First-principles data

formula & space group & system & theory & remark & result \\
\hline
α-quartz SiO2 & P3221 & Zr on Si's site next to interstitial Li, charge 0, spin 1/2, about C2 symmetry, nucleus: O with 1 Si at 1.59 Å and 1 Zr at 1.95 Å, 1.95 Å from the atom with the most spin, mean of 2 alike & PBEsol on HSE06 geometries & - & ¹⁷O Fermi contact term 1.01 MHz; axial component of the ¹⁷O hyperfine tensor, (A∥ − A$_{iso}$)/2 -1.35 MHz; ¹⁷O quadrupolar coupling constant C$_Q$ -2.22 MHz; spin-up minus spin-down electron count in the atom's Voronoi cell 0.032 electrons \\
[Sn(C$_6$H$_4$O$_2$)(OH)$_4$]²⁻(aq) & - & octahedral, singlet, ligand bound by 2 phenolic O; ligand, in any protonation state: catecholate & B3LYP-D4/C-PCM with 12 explicit outer waters & - & mean Sn–O bond length to the ligand's phenol group 2.120 Å; Sn–O(H) bond length (avg.) 2.075 Å; H-bond count with outer waters (solute as donor) 3; hydrogen-bond number N$_{HB}$ (donor: outer waters, acceptor: solute) 10 \\
ligand redistribution VCl4(g) + AlH3(g) → VHCl3(g) + AlH2Cl(g) & - & - & ωB97X-D3(BJ) & - & entropy of reaction at 298 K and 1 bar 42.3 J/(mol K) \\
a-InZnO (In:Zn = 1:1) & - & O atom (bonded to 1 In and 2 Zn; 3.45 Å from the defect) at interstitial H (charge +1; as a hydroxyl; nearest metals In at 2.4 Å, Zn at 2.4 Å, In at 2.7 Å, Zn at 2.7 Å and In at 2.7 Å) & DFT (r2SCAN) & not checked against measurements; a learned potential made the glass; without the cell's charged background, about 0.2 eV higher per unit of positive charge; with the core hole its sign may differ & ΔE$_B$(O 1s, initial state) with respect to the pristine-film O average -0.38 eV; initial-state oxygen 1s core-electron binding energy minus that of the same atom without the defect 0.12 eV \\
post-reaction complex for the gas-phase ligand metathesis Nb(CH$_3$)F$_4$ + Al(CH$_3$)$_3$ → Nb(CH$_3$)$_2$F$_3$ + Al(CH$_3$)$_2$F & - & total electron spin 0 & ωB97X-D3(BJ) & - & ΔS(298 K, 1 bar) relative to separated reactants -194.3 J/(mol K); fluorine–aluminum interatomic distance for the additional bond joining the reactants 1.84 Å; F-Al Mayer bond order (extra bond between the reactants) 0.53; Hirshfeld charge of the first reactant fragment -0.03 e \\
bixbyite In$_2$O$_3$ & - & Hf dopant on an In site complexed with a missing In atom, charge -1, spin 1/2, on the In site with 6 O at a mean 2.18 Å and the In site with 6 O at a mean 2.19 Å, about C1 symmetry, nucleus: In with 6 O at 2.12 to 2.22 Å, 2.16 Å from the atom with the most spin & hybrid DFT (HSE06) & this charge is never the stable one; the isotropic part lacks core polarization & ¹¹⁵In HFC tensor principal value closest to zero -116 MHz; principal ¹¹⁵In hyperfine coupling constant of intermediate magnitude -119 MHz; principal ¹¹⁵In hyperfine coupling constant of largest magnitude -124 MHz \\
amorphous Ga-Zn oxide (Ga:Zn = 5:1) & - & Ga atom (bonded to 4 O; 2.68 Å from the defect) at an O vacancy with two H 2.7 and 4.2 Å away (charge +2; as one H on metal and a hydroxyl; the missing O was bonded to 3 Ga; the metals nearest to the vacant site are Ga at 2.0 Å, Ga at 2.1 Å, Ga at 2.4 Å, Ga at 2.8 Å and Ga at 3.4 Å) & LAK on r2SCAN geometries & such values missed their lab check; a learned potential made the glass & nuclear quadrupole coupling constant C_Q of ⁷¹Ga 16.1 MHz \\
free-standing (100) slab of polar orthorhombic (Pca21) Hf$_{0.5}$Zr$_{0.5}$O$_2$ with 6 cation layers & - & spontaneous polarization along c, alternate-plane Hf/Zr ordering, 1×2 surface cell, unterminated, 1 Mg_Hf and 1 V_O in a 51 Å² cell, dopants in the central cation layers & r2SCAN+rVV10 & not checked against measurements; the doped film is only metastable; the k-mesh can miss a band edge & ionization potential, face with the higher vacuum level before doping 7.57 eV; IE at the face with the lower vacuum level in the undoped film 7.63 eV; χ, face with the higher vacuum level pre-doping 3.44 eV; EA of the face with the lower vacuum level before doping 3.50 eV; calculated bandgap (counting any surface states) 4.13 eV \\
amorphous indium gallium zinc oxide with an atomic ratio of In:Ga:Zn = 3:2:1 & - & O atom (bonded to 2 In and 1 Zn at 1.94 to 2.08 Å), quenched, defect-free, sample ID 4 & r2SCAN with semicore states & such values missed their lab check; a learned potential made the glass & ¹⁷O quadrupole coupling constant (C_Q) 5.80 MHz \\
pristine (0001) facet of Ti & - & ordered monolayer of the carboxylic acid C11H5F17O2 (R-COOH → RCOO* + ½ H2, R = 1H,1H,2H,2H-perfluorodecyl), areal density 2.25 nm⁻², 1-molecule supercell & r2SCAN+rVV10 on rev-vdW-DF2 geometries & this kind of calculation missed its lab check; r2SCAN+rVV10's magnetism here may be an artefact; such changes were mostly too negative; a carboxylate has bent over, and binds through its carbon too; without spin, though the layer may be magnetic & overlayer-induced change in work function ΔW -1.15 eV \\
HfZrO4 & Pc & N on O's site next to W on Hf's site, polar orthorhombic phase, Hf and Zr in alternate (001) planes, charge 0, spin 1/2, on the O site with 2 Hf and 1 Zr at a mean 2.11 Å, about C1 symmetry, nucleus: O with 1 W at 2.01 Å, 1 Hf at 2.05 Å and 1 Zr at 2.19 Å, 2.01 Å from the atom with the most spin & hybrid DFT (HSE06) & - & ¹⁷O Fermi contact term 2.11 MHz; axial component of the ¹⁷O hyperfine tensor, (A∥ − A$_{iso}$)/2 -4.84 MHz; spin-up minus spin-down electron count in the atom's Voronoi cell 0.043 electrons; p contribution to the site's PAW-sphere spin magnetisation 0.011 electrons \\
HfCp(NMe2)3 on bare Cu(100) & - & associative (non-dissociative) adsorption at 0.99 nm⁻² & r2SCAN+rVV10 & - & shortest adsorbate–surface N–Cu distance 2.13 Å; largest Hf-N bond length change upon adsorption 0.125 Å; largest Hf-C bond length change upon adsorption 0.071 Å; largest C-N bond length change upon adsorption 0.019 Å \\
Cl-loss step SiH$_2$Cl$_2$* → SiH$_2$Cl* + Cl* on the ScSi(010) slab (Sc/Si-terminated, bulk cell edges c < a < b) & - & - & harmonic transition-state theory on RPBE//rev-vdW-DF2 & it probably has a faster way to split; no saddle was found on the path & log10 k$_b$ (s⁻¹ per site, unit coverages) at 300 °C 6.2 \\
theta-Al$_2$O$_3$ & - & vacancy-mediated N diffusion on the O sublattice, path: the lowest for long-range travel along one line, charge -1 & hybrid DFT (HSE06) & a rival form or path lies close; not checked against measurements & lowest eigenvalue of the saddle-point elastic dipole tensor relative to the orientation-averaged ground state (positive for lattice expansion) -3.4 eV; intermediate principal value of the saddle-point elastic dipole tensor relative to the orientation-averaged ground state (positive = expansive) 0.8 eV; largest principal value of the saddle-point elastic dipole tensor relative to the orientationally averaged ground-state dipole tensor (positive for lattice expansion) 12.3 eV \\
SiMe4 adsorbed on amorphous HfO2 with 6.7 F per nm² & - & associative (non-dissociative) adsorption at 0.84 nm⁻² & HSE06-D3//r2SCAN+rVV10 & not checked against measurements; one small patch, and a learned potential made the glass; the surface is metastable, as it has a lower form & adsorption energy, negative when adsorption is favourable -0.83 eV \\
Ge & - & S–vacancy pair, total magnetization (μB): 0 for q = 0, 1 for q = -1 & hybrid DFT (HSE06) & the spin is unsure; depends on the cell's size; such barriers missed their lab check, and real ones can be far lower & Marcus barrier for electron capture in charge state 0 0.61 eV \\